Calculated properties

MACE-MPA-0 (machine-learned potential) predicts that Li3Lu2ScSe6 (P-31m) has a frequency of the lowest Γ-point optical mode (negative values denote imaginary frequencies) of 61.04 cm-1.
DFT-PBEsol predicts that orthorhombic SnGe₃O₈ (Immm, no. 71) has a frequency of the lowest Γ-point optical mode (negative values denote imaginary frequencies) of 122.7 cm-1, a lattice thermal conductivity at 300 K, averaged over x, y and z of 20.34 W/m·K and a lattice thermal conductivity (κxx + κyy + κzz)/3 at 300 K with one isotope per element of 21.08 W/m·K.
SevenNet-l3i5 (machine-learned potential) gives cubic SnAu₃NaTe₄ (P4̄3m, no. 215) a frequency of the lowest Γ-point optical mode (negative values denote imaginary frequencies) of -43.76 cm-1.
DFT-PBEsol predicts that triclinic Ag₄S₃O₃ (P1, no. 1) has a frequency of the lowest Γ-point optical mode (negative values denote imaginary frequencies) of 73.89 cm-1.
DFT-r2SCAN gives tetragonal Ga₃Ir₄Ge (P4/mmm, no. 123) a frequency of the lowest Γ-point optical mode (negative values denote imaginary frequencies) of 54.47 cm-1.
WC predicts that rhombohedral TiSiC₂ (R3m, no. 160) has a frequency of the lowest Γ-point optical mode (negative values denote imaginary frequencies) of 166.3 cm-1.
MACE-MPA-0 (machine-learned potential) gives tetragonal HgCs₂Te₂ (I4/mmm, no. 139) (remark: doubtful: it relaxed to a cell whose proportions differ from the given one's by over 8%) a frequency of the lowest Γ-point optical mode (negative values denote imaginary frequencies) of 22.32 cm-1.
DFT-PBEsol gives rhombohedral Cd₃MgS₄ (R3m, no. 160) (under biaxial strain of -1.5% in the (101̄0) plane) a frequency of the lowest Γ-point optical mode (negative values denote imaginary frequencies) of 31.91 cm-1.
DFT-PBEsol gives monoclinic strontium molybdate (C2/c, no. 15) (at the lattice parameters of HgMoO₄) (remark: doubtful: two programs disagree under PBEsol) a frequency of the lowest Γ-point optical mode (negative values denote imaginary frequencies) of 36.17 cm-1.
DFT-r2SCAN gives ZnIn4P4S (R3m) a frequency of the lowest Γ-point optical mode (negative values denote imaginary frequencies) of 38.92 cm-1.
DFT-PBEsol gives monoclinic ThNa₂K₂S₄ (C2/m, no. 12) a frequency of the lowest Γ-point optical mode (negative values denote imaginary frequencies) of 82.18 cm-1, a mean electronic dielectric constant ε∞ of 3.793 and a polarization-averaged long-wavelength refractive index of 1.948.
DFT-PBEsol predicts that cubic AlTi₇N₂ (Fm3̄m, no. 225) has a frequency of the lowest Γ-point optical mode (negative values denote imaginary frequencies) of 97.45 cm-1.